Computed values

amorphous oxide with a metal composition of In:Ga:Zn = 1:1:4, Zn atom (bonded to 5 O at 1.97 to 2.39 Å), defect-free, quenched sample 4
functional: r²SCAN with semicore states
remark: such values missed their lab check; a learned potential made the glass
QCC C_Q for Zn-67: 29.8 MHz

amorphous InGaZnO4 generated with a cooling rate of 270 K/ps, Zn atom (bonded to 4 O at 1.96 to 2.10 Å), defect-free, quenched sample 8
functional: r²SCAN with semicore states
remark: such values missed their lab check; a learned potential made the glass
QCC C_Q for Zn-67: -23.9 MHz

amorphous Ga-Zn oxide (Ga:Zn = 1:5), Zn atom (bonded to 4 O; 2.63 Å from the defect) at interstitial H (charge -1; as a hydroxyl; nearest metals Zn at 2.4 Å, Zn at 2.4 Å, Zn at 2.6 Å, Zn at 2.6 Å and Zn at 3.3 Å)
functional: HSE06 on r²SCAN geometries
remark: such values missed their lab check; a learned potential made the glass; it may ionize in a larger cell; metals trap two of the electrons, and in HSE06 such forms are almost never as stable as charge +1; includes a lasting rearrangement of the glass
QCC C_Q for Zn-67: -20.7 MHz

amorphous oxide with a metal composition of In:Ga:Zn = 1:3:6, Zn atom (bonded to 4 O; 3.92 Å from the defect) at an O vacancy holding one H (charge -1; as H on metal; the missing O was bonded to 1 Ga and 3 Zn; nearest metals Zn at 1.4 Å, Zn at 1.4 Å, Zn at 1.6 Å, Zn at 3.4 Å and Zn at 3.4 Å)
functional: LAK on r²SCAN geometries
remark: such values missed their lab check; a learned potential made the glass; metals trap two of the electrons, and in HSE06 such forms are almost never as stable as charge +1
QCC C_Q for Zn-67: -19.0 MHz

amorphous oxide with a metal composition of In:Ga:Zn = 5:1:3, Zn atom (bonded to 4 O at 1.93 to 2.06 Å), defect-free, quenched sample 4
functional: r²SCAN with semicore states
remark: such values missed their lab check; a learned potential made the glass
QCC C_Q for Zn-67: -24.2 MHz

amorphous InZnO_x (In/Zn = 1/5), Zn atom (bonded to 4 O at 1.93 to 2.00 Å) (the higher in coupling of 2 such), defect-free, quenched sample 2
functional: LAK on r²SCAN geometries
remark: such values missed their lab check; a learned potential made the glass
QCC C_Q for Zn-67: 15.4 MHz

amorphous GaZnO_x (Ga/Zn = 2/1), Zn atom (bonded to 4 O; 3.20 Å from the defect) at an O vacancy holding one H (charge +1; as H on metal; the missing O was bonded to 2 Ga and 2 Zn; nearest metals Ga at 1.8 Å, Zn at 2.1 Å, Ga at 2.4 Å, Zn at 2.6 Å and Ga at 3.4 Å)
functional: r2SCAN
remark: such values missed their lab check; a learned potential made the glass
QCC C_Q for Zn-67: 32.9 MHz
ηQ: 0.40

amorphous GaZnO_x (Ga/Zn = 5/1), Zn atom (bonded to 5 O; 3.93 Å from the defect) at interstitial H (charge -1; as H on metal; nearest metals Ga at 1.6 Å, Ga at 2.4 Å, Ga at 2.9 Å, Ga at 3.0 Å and Zn at 3.1 Å)
functional: HSE06 on r²SCAN geometries
remark: such values missed their lab check; a learned potential made the glass; usually not the lowest form at this charge
QCC C_Q for Zn-67: 9.5 MHz

amorphous oxide with a metal composition of In:Ga:Zn = 3:1:2, Zn atom (bonded to 4 O; 3.75 Å from the defect) at an O vacancy (charge 0; the missing O was bonded to 3 In; nearest metals In at 1.3 Å, In at 1.9 Å, In at 2.6 Å, In at 3.6 Å and Zn at 3.8 Å)
functional: r2SCAN
remark: such values missed their lab check; a learned potential made the glass
QCC C_Q for Zn-67: -27.5 MHz
ηQ: 0.40

amorphous InZnO_x (In/Zn = 1/1), Zn atom (neighbours O at 1.96, 1.98 and 2.15 Å; H at 1.61 Å; nearest metal Zn at 2.89 Å; 1.61 Å from the defect) at an O vacancy holding two H (charge 0; as two H on metals; the missing O was bonded to 2 In and 1 Zn; nearest metals Zn at 1.9 Å, In at 2.0 Å, In at 2.1 Å, In at 3.1 Å and In at 3.4 Å)
functional: LAK on r²SCAN geometries
remark: such values missed their lab check; a learned potential made the glass; includes a lasting rearrangement of the glass
QCC C_Q for Zn-67: 33.7 MHz
ηQ: 0.23

amorphous oxide with a metal composition of In:Ga:Zn = 4:2:3, Zn atom (bonded to 5 O; 3.43 Å from the defect) at an O vacancy (charge +2; the missing O was bonded to 2 In, 1 Ga and 1 Zn; nearest metals Ga at 2.0 Å, In at 2.1 Å, In at 2.5 Å, Zn at 2.6 Å and Zn at 3.2 Å)
functional: r2SCAN
remark: such values missed their lab check; a learned potential made the glass
QCC C_Q for Zn-67: -11.5 MHz
ηQ: 0.58

amorphous oxide with a metal composition of In:Ga:Zn = 1:3:2, Zn atom (bonded to 4 O; 3.59 Å from the defect) at an O vacancy holding one H (charge -1; as H on metal; the missing O was bonded to 1 In, 1 Ga and 2 Zn; nearest metals Ga at 1.5 Å, Zn at 1.9 Å, Zn at 2.6 Å, In at 2.7 Å and Ga at 3.6 Å)
functional: LAK on r²SCAN geometries
remark: such values missed their lab check; a learned potential made the glass; it may ionize in a larger cell; metals trap two of the electrons, and in HSE06 such forms are almost never as stable as charge +1
QCC C_Q for Zn-67: 23.2 MHz

amorphous oxide with a metal composition of In:Ga:Zn = 1:1:2, Zn atom (bonded to 5 O; 3.99 Å from the defect) at interstitial H (charge -1; as a hydroxyl; nearest metals Zn at 2.6 Å, Zn at 2.6 Å, Ga at 2.6 Å, Ga at 2.6 Å and In at 2.9 Å)
functional: LAK on r²SCAN geometries
remark: such values missed their lab check; a learned potential made the glass; metals trap two of the electrons, and in HSE06 such forms are almost never as stable as charge +1; includes a lasting rearrangement of the glass
QCC C_Q for Zn-67: 23.4 MHz

amorphous oxide with a metal composition of In:Ga:Zn = 3:1:1, Zn atom (bonded to 5 O at 1.91 to 2.25 Å), defect-free, quenched sample 4
functional: LAK on r²SCAN geometries
remark: such values missed their lab check; a learned potential made the glass; the sign means little, as η is near 1
QCC C_Q for Zn-67: 18.2 MHz

amorphous oxide with a metal composition of In:Ga:Zn = 2:1:3, Zn atom (bonded to 4 O; 3.68 Å from the defect) at an O vacancy (charge 0; the missing O was bonded to 2 In and 2 Zn; nearest metals Zn at 1.6 Å, In at 1.7 Å, In at 2.4 Å, Zn at 2.4 Å and Zn at 3.7 Å)
functional: HSE06 on r²SCAN geometries
remark: such values missed their lab check; a learned potential made the glass
QCC C_Q for Zn-67: 19.7 MHz

amorphous oxide with a metal composition of In:Ga:Zn = 5:1:6, Zn atom (bonded to 4 O; 2.51 Å from the defect) at interstitial H (charge +1; as a hydroxyl; nearest metals Zn at 2.5 Å, Zn at 2.6 Å, In at 2.6 Å, In at 2.6 Å and In at 2.8 Å)
functional: r2SCAN
remark: such values missed their lab check; a learned potential made the glass
QCC C_Q for Zn-67: -13.4 MHz
ηQ: 0.38

amorphous oxide with a metal composition of In:Ga:Zn = 4:1:1, Zn atom (bonded to 4 O at 1.91 to 2.15 Å), defect-free, quenched sample 2
functional: LAK on r²SCAN geometries
remark: such values missed their lab check; a learned potential made the glass
QCC C_Q for Zn-67: 35.5 MHz

amorphous InZnO_x (In/Zn = 1/3), Zn atom (bonded to 4 O; 2.35 Å from the defect) at interstitial H (charge -1; as a hydroxyl; nearest metals Zn at 2.4 Å, In at 2.5 Å, Zn at 2.6 Å, In at 2.6 Å and Zn at 2.8 Å)
functional: r2SCAN
remark: such values missed their lab check; a learned potential made the glass; metals trap two of the electrons, and in HSE06 such forms are almost never as stable as charge +1; includes a lasting rearrangement of the glass
QCC C_Q for Zn-67: -17.3 MHz
ηQ: 0.30

amorphous InZnO_x (In/Zn = 2/1), Zn atom (bonded to 5 O at 1.99 to 2.22 Å), defect-free, quenched sample 1
functional: HSE06 on r²SCAN geometries
remark: such values missed their lab check; a learned potential made the glass
QCC C_Q for Zn-67: 10.1 MHz

amorphous InZnO_x (In/Zn = 5/1), Zn atom (bonded to 4 O at 1.93 to 2.03 Å), defect-free, quenched sample 1
functional: r²SCAN with semicore states
remark: such values missed their lab check; a learned potential made the glass
QCC C_Q for Zn-67: 22.5 MHz

amorphous GaZnO_x (Ga/Zn = 1/1), Zn atom (bonded to 4 O; 3.72 Å from the defect) at an O vacancy holding two H (charge 0; as two H on metals; the missing O was bonded to 2 Ga and 2 Zn; nearest metals Ga at 1.9 Å, Zn at 2.3 Å, Zn at 2.7 Å, Zn at 3.0 Å and Ga at 3.0 Å)
functional: HSE06 on r²SCAN geometries
remark: such values missed their lab check; a learned potential made the glass
QCC C_Q for Zn-67: -13.6 MHz

amorphous In-Ga-Zn oxide (In:Ga:Zn = 2:1:2), Zn atom (bonded to 4 O at 1.88 to 2.13 Å), defect-free, quenched sample 1
functional: HSE06 on r²SCAN geometries
remark: such values missed their lab check; a learned potential made the glass; the sign means little, as η is near 1
QCC C_Q for Zn-67: 41.8 MHz